Computed values

r2SCAN+rVV10 gives a surface Hf atom (bonded to 6 O, and to N of the adsorbate; 1.5 Å below the adsorbate-free surface's top heavy atom) beside the adsorbed product of the step O-Ta(NtBu)(NEt2)2* + H2O → O-Ta(NtBu)(NEt2)(OH)* + HNEt2 (earlier: Ta(NtBu)(NEt2)3 binds at O-H and loses NEt2 as HNEt2) on monoclinic HfO₂(-111) hydroxylated to 2.3 bridged and 2.3 terminal OH groups/nm² (θ = 0.76 nm⁻²) (remark: the product may have lower forms) a minimum bond distance r_min(Hf–O) of 2.03 Å, a length of the longest hafnium–oxygen bond of 2.25 Å and a distance from surface Hf to the bonded N atom of the adsorbate of 2.23 Å.